Simulation summary

Within PBEsol, Al2CrGe in I4/mmm (at 10 gigapascals) is found to have a unit-cell parameter a of 3.650 angstrom, a lattice parameter c of 7.931 angstrom, a ρ of 5.612 g cm⁻³, a mean nearest-neighbour (NN) spacing of 2.581 angstrom, a d_min(Al–first shell) of 2.581 angstrom and a maximum distance from Al to its first-shell neighbors of 2.695 angstrom.

Within HSE06, K3TeO4F in P-43m is found to have a unit-cell parameter a of 5.707 angstrom, a ρ of 2.929 g cm⁻³ and a mean nearest-neighbour (NN) spacing of 2.244 angstrom.

Within r²SCAN+D3(BJ), Pd5SnTe2 in I4/mmm (under biaxial strain of +2% in the (001) plane) is found to have a unit-cell parameter a of 4.092 angstrom, a lattice parameter c of 19.08 angstrom, a ρ of 9.415 g cm⁻³, a mean nearest-neighbour (NN) spacing of 2.683 angstrom, a d_min(Sn–first shell) of 2.804 angstrom and a maximum distance from Sn to its first-shell neighbors of 2.894 angstrom.

Within HSE06, Mg3S2Te in P-3m1 (-1% uniaxial deformation along [11-20]) is found to have a unit-cell parameter a of 3.845 angstrom, a lattice parameter c of 18.92 angstrom, a ρ of 3.652 g cm⁻³, a mean nearest-neighbour (NN) spacing of 2.695 angstrom, a d_min(Mg–first shell) of 2.642 angstrom and a maximum distance from Mg to its first-shell neighbors of 2.866 angstrom.

CoIr2Y2 in Immm (at 10 gigapascals) was studied in PBEsol, where its unit-cell parameter a equals 4.018 angstrom, its lattice parameter b equals 5.385 angstrom, its lattice parameter c equals 8.142 angstrom, its ρ equals 11.71 g cm⁻³, its mean nearest-neighbour (NN) spacing equals 2.581 angstrom and its d_min(Y–first shell) equals 2.795 angstrom.

Within r2SCAN, Ag2SeSiTe2 in Cmc21 (under biaxial strain of -0.8% in the (100) plane) is found to have a unit-cell parameter a of 13.26 angstrom, a lattice parameter b of 7.445 angstrom, a lattice parameter c of 6.852 angstrom, a ρ of 5.675 g cm⁻³, a mean nearest-neighbour (NN) spacing of 2.503 angstrom and a d_min(Si–first shell) of 2.354 angstrom.

CrRh3 in Pm-3m (parallel (FM) spin order) was studied in PBEsol, where its unit-cell parameter a equals 3.739 angstrom, its ρ equals 11.46 g cm⁻³ and its mean nearest-neighbour (NN) spacing equals 2.644 angstrom.

Au2Ni3Zn3 in P-4m2 was studied in r2SCAN, where its unit-cell parameter a equals 3.752 angstrom, its lattice parameter c equals 7.527 angstrom, its ρ equals 12.00 g cm⁻³, its mean nearest-neighbour (NN) spacing equals 2.624 angstrom, its d_min(Au–first shell) equals 2.612 angstrom and its maximum distance from Au to its first-shell neighbors equals 2.703 angstrom.

Experiment gives unstrained AgInS2 (chalcopyrite, I-42d) a = 5.82, c = 11.17 Å (298 K) and a density of 5 g/cm³ (low-temperature form). Within HSE06, tetragonal AIS (under biaxial strain of +2.25% in the (001) plane) is found to have a unit-cell parameter a of 6.044 angstrom, a lattice parameter c of 10.98 angstrom, a ρ of 4.751 g cm⁻³, a mean nearest-neighbour (NN) spacing of 2.510 angstrom, a d_min(S–first shell) of 2.480 angstrom and a maximum distance from S to its first-shell neighbors of 2.601 angstrom.

Within r2SCAN, Ge3Se5Sn3Te in P4mm is found to have a unit-cell parameter a of 4.177 angstrom, a lattice parameter c of 18.02 angstrom, a ρ of 5.792 g cm⁻³ and a mean nearest-neighbour (NN) spacing of 2.716 angstrom.

Within HSE06+D3, ethanedinitrile in Pbca is found to have a unit-cell parameter a of 6.135 angstrom, a lattice parameter b of 7.167 angstrom, a lattice parameter c of 6.337 angstrom, a ρ of 1.240 g cm⁻³, a mean nearest-neighbour (NN) spacing of 1.153 angstrom and a d_min(N–first shell) of 1.153 angstrom.

CoPbS2 in P4/nmm (spin polarization neglected) was studied in PBEsol, where its unit-cell parameter a equals 4.124 angstrom, its lattice parameter c equals 8.693 angstrom, its ρ equals 7.420 g cm⁻³ and its mean nearest-neighbour (NN) spacing equals 2.400 angstrom.

Within r2SCAN, CuGe2Mn5 in Amm2 (-3% uniaxial deformation along [010]) is found to have a unit-cell parameter a of 4.433 angstrom, a lattice parameter b of 5.199 angstrom, a lattice parameter c of 9.417 angstrom, a ρ of 7.399 g cm⁻³, a mean nearest-neighbour (NN) spacing of 2.592 angstrom and a d_min(Ge–first shell) of 2.600 angstrom.

PdNiIn2Bi in P3m1 was studied in r2SCAN, where its unit-cell parameter a equals 4.487 angstrom, its lattice parameter c equals 5.930 angstrom, its ρ equals 9.698 g cm⁻³, its mean nearest-neighbour (NN) spacing equals 2.770 angstrom, its d_min(In–first shell) equals 2.745 angstrom and its maximum distance from In to its first-shell neighbors equals 3.256 angstrom.

Within r2SCAN, OTi3 in R32 (at 6 gigapascals) is found to have a unit-cell parameter a of 5.079 angstrom, a lattice parameter c of 28.31 angstrom, a ρ of 5.029 g cm⁻³, a mean nearest-neighbour (NN) spacing of 2.051 angstrom, a d_min(O–first shell) of 2.050 angstrom and a maximum distance from O to its first-shell neighbors of 2.055 angstrom.

Within r²SCAN+D3(BJ), Cl5HSi2 in P21/c (at 1 gigapascals) is found to have a unit-cell parameter a of 6.961 angstrom, a lattice parameter b of 12.07 angstrom, a lattice parameter c of 9.420 angstrom, a ρ of 2.055 g cm⁻³, a mean nearest-neighbour (NN) spacing of 1.894 angstrom and a d_min(Cl–first shell) of 2.032 angstrom.